| Compound | Symmetry | System | Method | Remark | Result |
|---|---|---|---|---|---|
| wurtzite GaN | P63mc | S on N's site next to a vacancy of Ga, net spin 1 μB at charge -1 and 0 μB at charge -2 | DD-r2SCAN | - | generalized coordinate change ΔQ, charge states -1/-2 1.65 amu^½ Å; peak atomic displacement for the -1/-2 charge-state pair 0.11 Å |
| Co_5/θ-TaN(0001) with 1 ML NH occupying the next N sites | - | without surface reaction | r2SCAN+rVV10 | this method missed its lab check; rests on an intact structure that is metastable against reacting with the surface; the program warned about an electronic state; the slab's magnetism may be an artefact; an idealized termination | E(heaped or upright) − E(flat-lying) -1.05 eV |
| a-GaZnO (Ga:Zn = 1:5) | - | O atom (bonded to 1 Ga and 3 Zn at 1.87 to 2.06 Å), undefected host, quenched structure no. 5 | r2SCAN with semicore states | such values missed their lab check; a learned potential made the glass | oxygen-17 quadrupolar coupling C_Q 3.41 MHz |
| polar Pca2_1 HfO₂(001) slab between the (110) faces of two molybdenum electrodes shorted together | - | 8 cation planes thick, bcc Mo strained to fit the film, abrupt single-domain model, polarization counted from cubic fluorite, with 1 O added for each outermost cation at its top interface, polarized away from the top interface, planes counted from the interface that the polarization points away from | r2SCAN+rVV10 | not checked against measurements | cation–anion polar displacement along the film normal in cation plane 7 0.30 Å |
| ZnO, layered hexagonal, buckling suppressed by constraint, Mn dopant on 33.3% of cation sites | - | σ = 0, single SQS configuration, Zn₃₂Mn₁₆O₄₈ | DFT-LDA | not checked against measurements; an electronic state is unsure; a structure has almost no gap, so the k-mesh may be too coarse; sensitive to the k-mesh or electronic state | ΔE vs. wurtzite (B4) 90.8 meV per formula unit |
| zinc-blende aluminum arsenide | - | Si at an interstitial site (Siᵢ), in the lowest-energy configuration along its migration path | r²SCAN | not checked against measurements | V_rel (q = +2, EF = VBM) 12.6 Å3; relaxation volume at charge +2, Fermi level at the bottom of the conduction band 6.3 Å3 |
| monoclinic zirconia | P2₁/c | Nb substitutional on Zr next to a C substitutional on O (NbZr–CO), charge -2, spin 1/2, on the O site with 4 Zr at a mean 2.21 Å, about C1 symmetry, nucleus: O with 2 Zr at 2.05 to 2.12 Å and 1 Nb at 2.10 Å, 2.1 Å from the atom with the most spin | HSE | - | p contribution to the site's PAW-sphere spin magnetisation 0.002 electrons |
| α-cristobalite SiO2(101) with 4.9 single silanols per nm² | - | reaction O-H* + Si2Cl6 + NMe3 → O-Si(SiCl3)Cl2* + NMe3·HCl (first ligand exchange; SiCl3 = trichlorosilyl), 1.63 nm² cell | HSE06-D3(BJ)//r2SCAN+rVV10 with a ωB97M-V cluster correction | not checked against measurements | Eco-ads (both molecules, before reaction), negative if bound -1.52 eV |
| hydroxylated α-Al2O3(0001), with 15.3 bridging OH per nm² | - | reaction O-H* + O-In(OH)2* → (O)2In(OH)* + H2O (condensation; following O-H* + InMe3 → O-InMe2* + CH4 and then O-InMe2* + H2O → O-InMe(OH)* + CH4 and then O-InMe(OH)* + H2O → O-In(OH)2* + CH4; the grafted In is bonded to one O and two OH of the surface), 1.37 nm² cell | RPBE//r2SCAN+rVV10 | not checked against measurements | E(separated products) − E(initial state) 0.84 eV; reaction energy to the separated products, at the best site found 0.77 eV; E_adsorbed products − E_reactants, before desorption 0.59 eV; desorption energy E_des of the gaseous product 0.25 eV |
| monoclinic hafnium oxide | P2₁/c | Ta substitutional on Hf next to a Sr substitutional on Hf (TaHf–SrHf), charge -2, spin 1/2, about C1 symmetry, nucleus: O with 3 Hf at 2.06 to 2.33 Å and 1 Ta at 2.29 Å, 2.29 Å from the atom with the most spin | PBEsol on HSE06 geometries | the sign means little, as η is near 1 | ¹⁷O quadrupolar coupling constant CQ 1.15 MHz |
| P42/nmc-phase ZrO₂ whose cation sites are 6.25% Sc and whose anion sites are 3.12% Cl | - | σ = 0, single SQS configuration, Zr₃₀Sc₂O₆₂Cl₂ | GGA-PBEsol | the same calculation in r2SCAN+rVV10 missed its lab check; the tetragonal cell is distorted, and is tetragonal only on average | relative energy (polar Pca2_1 phase = 0) 28.9 meV per formula unit |
| subsurface H migration toward the (101̄1) surface of Ru | - | most weakly bound atom of a 10.6 atoms/nm² H adlayer (7 per cell), the rest remaining adsorbed, from its most stable site at a depth of 2.15–4.3 Å to its most stable subsurface site within 2.15 Å of the surface | rev-vdW-DF2 | not checked against measurements | effective barrier for the overall process, ZPE not included 0.81 eV; ΔE_ZPE (transition state minus initial state) 0.05 eV; pre-exponential factor at 300 °C 8.9e+12 s⁻¹ |
| Rh(111)/Pca2_1-Hf₀.₅Zr₀.₅O₂(111)/Rh(111) junction in short circuit | - | 6 cation planes thick, ordered alloy, fcc Rh strained to fit the film, abrupt single-domain model, polarization counted from cubic fluorite, with 1/2 N added for each outermost cation at its top interface, polarized away from the top interface | r2SCAN+rVV10 | not checked against measurements; includes any change in the interface's reconstruction | energy change on adding nitrogen to the stoichiometric interface from N₂ at 0 K, no correction applied 0.01 eV per N added |
| WC | P-6m2 | F trapped at a vacancy of C, F next to 6 W and 8 C, including the vacancy's formation, F taken from HF with release of H2, removed C referred to the pure element | RPBE on rescaled r2SCAN geometries | not checked against measurements | solution energy E_sol excluding zero-point energy 3.86 eV; E_sol incl. r2SCAN ZPE 3.82 eV |
| GaAs | F-43m | ordered alloy with Mn on 1 of 8 Ga sites, neutral Ga7MnAs8 cell of symmetry F-43m, in tension along [111], other stresses relaxed | GGA-PBEsol | not checked against measurements; earlier instabilities weren't tested | ideal tensile strength σ_ideal at the first Cauchy stress maximum 12.7 GPa; engineering tensile strain at peak stress 17.5 %; solute-induced relative change in the host's ideal strength in tension -1.0 % |
| hexagonal molybdenum monocarbide (MoC) | P6̄m2 | vacancy-assisted Ag migration, substitutional on the C site, paired with V_C | optB86b-vdW on r2SCAN geometries | not checked against measurements; the host rearranges differently round the pair and the lone vacancy | solute–vacancy binding enthalpy at 0 K (positive when the pair is bound) 0.70 eV |
| Sr-doped antipolar orthorhombic Pbca Hf₀.₅Zr₀.₅O₂ with 3.12% Sr on the cation sites and 1.56% charge-compensating O vacancies on the O sites | - | coherent with the (001) plane of the polar phase at +2% biaxial strain, in its own most stable orientation, one SQS supercell (Zr₁₆Hf₁₅SrO₆₃) | GGA-PBEsol | not checked against measurements | relative energy (polar Pca2_1 film = 0) -25.7 meV per formula unit |
| 2H-molybdenum disulfide | P6₃/mmc | H at an interstitial site next to a Se substitutional on S (Hᵢ–Se_{S}), polytype 2H, measured unit-cell dimensions, charge q = -1 | r²SCAN | - | Bader partial charge q on one sulfur atom lying 6.5 Å from the defect center -0.64 e |
| Be and Sn co-doped wurtzite AlN (4.17% and 4.17% of cation sites, respectively) | - | fully relaxed, one Al₄₄Be₂Sn₂N₄₈ SQS, uniform switching through the layered hexagonal (P6_3/mmc) structure | r²SCAN | the same calculation in r2SCAN+rVV10 missed its lab check; real films switch at far lower fields | intrinsic coercive field for forward switching, from the steepest slope of the energy path 31.2 MV/cm; Ec (intrinsic, max. path slope, backward) 31.7 MV/cm |
| bixbyite In2O3 | Ia-3 | Ir on In's site, charge +2, spin 1, on the In site with 6 O at a mean 2.18 Å, about Ci symmetry, nucleus: O with 1 Ir at 2.01 Å and 3 In at 2.23 to 2.28 Å, 2.01 Å from the atom with the most spin, mean of 2 alike | HSE | - | ¹⁷O Fermi contact term -1.20 MHz; anisotropic part b of the ¹⁷O hyperfine interaction (A∥ = a_iso + 2b) -3.56 MHz; ¹⁷O quadrupolar coupling constant CQ -5.22 MHz; asymmetry parameter η 0.11; Voronoi spin population of the atom 0.033 electrons; p contribution to the site's PAW-sphere spin magnetisation 0.019 electrons |
| gaseous RuO(CH3N(CH3)NH)F3 | - | - | ωB97M-V//ωB97X-D3(BJ) | spin-contaminated | 2S+1 (ground state) 1 |
| tetragonal MgZnSe₂ | P4̄m2 | Gd substitutional on Mg (GdMg), ordered alloy | DD-RSH-CAM | a charge may not be stable; the carriers may be the host's own; this method missed its lab check; 4f levels left out | ε(+1/-1) − Ev 3.70 eV; Ec − ε(+1/-1) 0.05 eV |
| Mo3Si | Pm-3n | dissolved Re, rich limits set by the pure elements or spontaneous vacancies, ignoring other compounds | optB86b-vdW on r2SCAN geometries | not checked against measurements | equilibrium activation energy for diffusion by the interstitial mechanism, relative to its most stable site (Mo-rich limit) 8.03 eV; equilibrium activation energy for diffusion by the interstitial mechanism, relative to its most stable site (Si-rich limit) 8.44 eV |
| AlN(0001) with 75 % F coverage relative to top-layer Al | - | ligand transfer F* + Hacac → acac* + HF, which hands acac to a top Al atom (originally bonded to 3 N and 3 F), 1.33 nm² slab cell | r2SCAN+rVV10 | not checked against measurements; other bonds change too; the polar slab has an unscreened field; the product has a lower form | energy change of reaction, separated reactants to products after desorption -1.88 eV; desorption energy (E_des) of the gas-phase product 1.85 eV |
| a-InZnO (In:Zn = 1:2) | - | Zn atom (bonded to 4 O; 3.41 Å from the defect) at interstitial H (charge -1; as H on metal; nearest metals Zn at 1.7 Å, In at 2.0 Å, Zn at 2.7 Å, In at 2.8 Å and Zn at 2.9 Å) | LAK on r2SCAN geometries | such values missed their lab check; a learned potential made the glass; usually not the lowest form at this charge; includes a lasting rearrangement of the glass | ⁶⁷Zn quadrupolar coupling constant C_Q -23.6 MHz |
| amorphous Ga-Zn oxide (Ga:Zn = 2:1) | - | O atom (bonded to 2 Ga and 2 Zn; to 1 Ga and 2 Zn without the defect; 3.99 Å from the defect) at interstitial H (charge +1; as a hydroxyl; nearest metals Ga at 2.5 Å, Zn at 2.6 Å, Ga at 3.2 Å, Zn at 3.3 Å and Ga at 3.3 Å) | HSE06 on r2SCAN geometries | such values missed their lab check; a learned potential made the glass; includes a lasting rearrangement of the glass | oxygen-17 quadrupolar coupling C_Q 3.20 MHz |
| a-InZnO (In:Zn = 1:1) | - | O atom (bonded to 3 In and 1 Zn; 2.45 Å from the defect) at interstitial H (charge -1; as H on metal; nearest metals Zn at 1.6 Å, Zn at 1.7 Å, In at 3.3 Å, Zn at 3.5 Å and In at 3.6 Å) | r²SCAN | not checked against measurements; a learned potential made the glass; usually not the lowest form at this charge; without the cell's charged background, about 0.2 eV higher per unit of positive charge; with the core hole its sign may differ | initial-state O 1s binding energy relative to the average for oxygen in the defect-free film -0.23 eV; initial-state O 1s core-level binding energy shift relative to the same atom in the defect-free structure -0.14 eV |
| hexagonal La2O3 | P-3m1 | Zr on La's site next to interstitial H, charge +1, spin 1/2, about C1 symmetry, nucleus: La with 7 O at 2.35 to 2.73 Å, 3.44 Å from the atom with the most spin | r2SCAN on HSE06 geometries | hardly checked against measurements for such a metal; this charge is never the stable one; the isotropic part lacks core polarization | A_iso(¹³⁹La) 54.3 MHz; anisotropic HF constant b of ¹³⁹La (defined by A∥ = a + 2b) 4.68 MHz |
| O-vacancy defect near the SiO₂/Si₀.₂₅Ge₀.₇₅(001) interface, Si₀.₂₅Ge₀.₇₅ strain-free | - | 4.0 Å from interface 1 in a-SiO₂, coordinated by 2 Si | HSE | one site in one model; shallow levels aren't counted | q (E_VBM ≤ EF ≤ E_CBM, Si₀.₂₅Ge₀.₇₅) 0.00 e |
| fluorinated ZnO(101̄0) (wurtzite) with F at 11.9 per nm² | - | O atom (bonded to Ru; one of 3 alike) of intact adsorbed RuO4, coverage 0.75 × 10¹⁴ cm⁻² | HSE06 ΔSCF on r2SCAN+rVV10 geometries | not checked against measurements; the surface is metastable, as it has a lower form; less sure, as electrons probably drifted into a level that the hole pulls down | O 1s core-electron binding energy shift (ΔCEBE) relative to O bound to Ru in an isolated RuO₄ molecule -0.80 eV |
| borophosphosilicate glass with three B and two P to 14 Si (modelled as Si28B6P4O75) | - | reaction Si-O + CH3OH → Si-OCH3 + H-O of one molecule with one Si-O bond, at one 1.6 Å bond picked as typical, with the attacked Si bonded to 4 O, and the leaving O to 2 Si at an angle of 138° to the bond, with the molecule beside it, before it reacts | r2SCAN+rVV10 | the glass is a bond-switching model | partial charge of the attacked silicon from Bader analysis 3.26 e; Bader charge of the leaving oxygen -1.63 e; q_Bader(O of the molecule) -1.20 e; transferred-H Bader charge 0.64 e |
| thermal ALD of Ti5Si3 on Si/Ti-terminated Ti5Si3(0001) from TiCl4, then SiH3Cl | - | doses: 10 Pa for 2 s then 100 Pa for 10 s, with 5 s purges | a mean-field microkinetic model on rev-vdW-DF2 (worse than guessing on published processes) | this model missed its lab check; some by-products' volatility is assumed; by-products leave only because the model's crowding weakens their binding; self-limited growth, off the film's composition | net Si atom uptake per ALD cycle at 300 °C 3.2 atoms/nm²; net Ti atom uptake per ALD cycle at 300 °C 1.6 atoms/nm²; net Si atom uptake per ALD cycle at 400 °C 1.1 atoms/nm²; net Ti atom uptake per ALD cycle at 400 °C 0.56 atoms/nm² |